alpha-quartz SiO2, sulfur-on-oxygen substitution complexed with hydrogen in an interstitial position, net spin moment: 1 μB for charge 0, 0 μB for charge -1, metastable defect configuration for charge 0 / HISS (remark: one charge is never the lowest (negative U); one vibration describes it poorly; such barriers missed their lab check, and real ones can be far lower) / non-radiative electron-capture barrier by Marcus theory, starting from charge state 0 1.30 eV / hole capture barrier from Marcus theory (initial charge state -1) 2.14 eV
diamond cubic Si (Fd-3m), In on Si's site next to interstitial Ni, net spin 0 μB at charge +1 and 1 μB at charge 0 / HISS (remark: a lower electronic state was found; such barriers missed their lab check, and real ones can be far lower) / non-radiative electron-capture barrier by Marcus theory, starting from charge state +1 2.00 eV / classical hole capture barrier at charge 0 from the configuration coordinate diagram 0.00 eV / hole capture barrier from Marcus theory (initial charge state 0) 0.00 eV
monoclinic HfO2 (P21/c, No. 14), titanium-on-hafnium substitution complexed with an oxygen-site vacancy, O site surrounded by 3 Hf atoms averaging 2.08 Å away, m_tot(q = +1) = 1 μB, m_tot(q = 0) = 2 μB / HSE06 (remark: a real capture probably passes through an excited state; the host also self-traps holes; such barriers missed their lab check, and real ones can be far lower) / hole capture barrier from Marcus theory (initial charge state 0) 2.32 eV
cubic BN, copper-on-boron substitution, net spin moment: 2 μB for charge 0, 1 μB for charge -1, metastable defect configuration for charge 0 / HISS (remark: the carrier changes its orbital on the way; such barriers missed their lab check, and real ones can be far lower) / hole capture barrier from Marcus theory (initial charge state -1) 1.55 eV
zinc-blende GaP (F-43m), interstitial Ga, net spin 0 μB at charge +1 and 1 μB at charge 0 / r2SCAN (remark: one charge is never the lowest (negative U); other motions may carry the capture; one vibration describes it poorly; from an extrapolated curve; such barriers missed their lab check, and real ones can be far lower) / hole capture barrier from Marcus theory (initial charge state 0) 0.31 eV
zinc-blende GaAs, silicon-on-arsenic substitution complexed with an arsenic-site vacancy, net magnetization 1 μB (q = +1), 0 μB (q = 0) / HSE06 (remark: one charge is never the lowest (negative U); one vibration describes it poorly; from an extrapolated curve; such barriers missed their lab check, and real ones can be far lower) / hole capture barrier from Marcus theory (initial charge state 0) 0.13 eV
rutile TiO2 (P42/mnm), Re on Ti's site, net spin 2 μB at charge +1 and 3 μB at charge 0, in a metastable form at charge +1 / r2SCAN (remark: depends on the cell's size; the host also self-traps holes; such barriers missed their lab check, and real ones can be far lower) / hole capture barrier from Marcus theory (initial charge state 0) 0.50 eV
cubic In2O3, magnesium-on-indium substitution complexed with an indium-site vacancy, at In sites with 6 O neighbors (average 2.18 Å) and 6 O neighbors (average 2.19 Å), spin moment 3 μB in the +1 charge state and 2 μB in the 0 charge state / DD-r2SCAN (remark: the same atoms are lower as another defect; the carrier changes its orbital on the way; such barriers missed their lab check, and real ones can be far lower) / non-radiative electron-capture barrier by Marcus theory, starting from charge state +1 0.31 eV
InGaZnO4 (P2/m), W on In's site next to interstitial O, with its cations ordered, on the In site with 6 O neighbours at a mean 2.19 Å, net spin 1 μB at charge +2 and 0 μB at charge +1, in a metastable form at charge +2 / r2SCAN (remark: one charge is never the lowest (negative U); one charge would lose its carrier to a band; from an extrapolated curve; such barriers missed their lab check, and real ones can be far lower) / non-radiative electron-capture barrier by Marcus theory, starting from charge state +2 0.20 eV / hole capture barrier from Marcus theory (initial charge state +1) 0.49 eV
wurtzite ZnO (P63mc, No. 186), ruthenium-on-zinc substitution, net spin moment: 0 μB for charge +2, 1 μB for charge +1, metastable defect configuration for charge +1 / DD-r2SCAN (remark: a lower electronic state was found; the carrier changes its orbital on the way; such barriers missed their lab check, and real ones can be far lower) / non-radiative electron-capture barrier by Marcus theory, starting from charge state +2 0.00 eV / classical hole capture barrier at charge +1 from the configuration coordinate diagram 0.15 eV / hole capture barrier from Marcus theory (initial charge state +1) 0.13 eV
2H-WS2, titanium-on-tungsten substitution, net magnetization 0 μB (q = 0), 1 μB (q = -1) / HSE06 (remark: such barriers missed their lab check, and real ones can be far lower) / hole capture barrier from Marcus theory (initial charge state -1) 0.55 eV
β-Si3N4 (P63/m), O on N's site next to a vacancy of N, on the N site with 3 Si neighbours at a mean 1.73 Å and the N site with 3 Si neighbours at a mean 1.74 Å, net spin 0 μB at charge 0 and 1 μB at charge -1, in a metastable form at charge 0 / r2SCAN (remark: such barriers missed their lab check, and real ones can be far lower) / non-radiative electron-capture barrier by Marcus theory, starting from charge state 0 0.40 eV / classical hole capture barrier at charge -1 from the configuration coordinate diagram 1.23 eV / hole capture barrier from Marcus theory (initial charge state -1) 0.54 eV
zinc-blende ZnS (F-43m, No. 216), phosphorus-on-sulfur substitution, net magnetization 0 μB (q = +3), 1 μB (q = +2) / HISS (remark: it has rearranged away from the named sites; a lower electronic state was found; one charge is never the lowest (negative U); one vibration describes it poorly; such barriers missed their lab check, and real ones can be far lower) / non-radiative electron-capture barrier by Marcus theory, starting from charge state +3 0.36 eV / classical hole capture barrier at charge +2 from the configuration coordinate diagram 0.63 eV / hole capture barrier from Marcus theory (initial charge state +2) 0.33 eV
rock-salt MgO, magnesium-site vacancy, net magnetization 2 μB (q = 0), 1 μB (q = -1) / DD-r2SCAN (remark: such barriers missed their lab check, and real ones can be far lower) / hole capture barrier from Marcus theory (initial charge state -1) 0.02 eV
monoclinic Ga2O3, nitrogen-on-oxygen substitution complexed with a gallium-site vacancy, Ga site: 4-fold O coordination, mean distance 1.84 Å, O site: 3-fold Ga coordination, mean distance 1.87 Å, net moment 2 μB (q = 0) and 1 μB (q = -1) / HSE06 (remark: one charge is never the lowest (negative U); the host also self-traps holes; such barriers missed their lab check, and real ones can be far lower) / hole capture barrier from Marcus theory (initial charge state -1) 0.27 eV
alpha-Al2O3 (R-3c, No. 167), tellurium-on-oxygen substitution, net magnetization 0 μB (q = +4), 1 μB (q = +3) / HISS (remark: it has rearranged away from the named sites; one charge is never the lowest (negative U); an unsure charge correction; such barriers missed their lab check, and real ones can be far lower) / non-radiative electron-capture barrier by Marcus theory, starting from charge state +4 1.98 eV / classical hole capture barrier at charge +3 from the configuration coordinate diagram 1.03 eV / hole capture barrier from Marcus theory (initial charge state +3) 0.83 eV
4H-SiC, vanadium-on-silicon substitution complexed with hydrogen in an interstitial position, at the h site of Si, total magnetic moment 2 μ_B for q = 0 and 1 μ_B for q = -1, metastable configuration for q = 0 / HISS (remark: a lower electronic state was found; other motions may carry the capture; the carrier moves to other atoms on the way, and a lower barrier may exist; one vibration describes it poorly; such barriers missed their lab check, and real ones can be far lower) / hole capture barrier from Marcus theory (initial charge state -1) 0.09 eV
hexagonal GaN, zinc-on-gallium substitution complexed with a gallium-site vacancy, net spin moment: 2 μB for charge 0, 3 μB for charge -1, metastable defect configuration for charge 0 / HISS (remark: the same atoms are lower as another defect; may be a broken-symmetry spin state; the spin is unsure; the carrier's state changes on the way, so the curve is extrapolated; the carrier changes its orbital on the way; such barriers missed their lab check, and real ones can be far lower) / non-radiative electron-capture barrier by Marcus theory, starting from charge state 0 1.15 eV
monoclinic ZrO2 (P21/c, No. 14), oxygen self-interstitial, net magnetization 0 μB (q = 0), 1 μB (q = -1) / HSE06 (remark: a lower electronic state was found; one charge is never the lowest (negative U); one vibration describes it poorly; the host also self-traps holes; from an extrapolated curve; such barriers missed their lab check, and real ones can be far lower) / hole capture barrier from Marcus theory (initial charge state -1) 0.01 eV
rhombohedral AlLaO3 (R-3c, No. 167), vanadium-on-aluminum substitution, net magnetization 2 μB (q = 0), 3 μB (q = -1) / r2SCAN (remark: the carrier changes its orbital on the way; such barriers missed their lab check, and real ones can be far lower) / non-radiative electron-capture barrier by Marcus theory, starting from charge state 0 0.00 eV / hole capture barrier from Marcus theory (initial charge state -1) 2.06 eV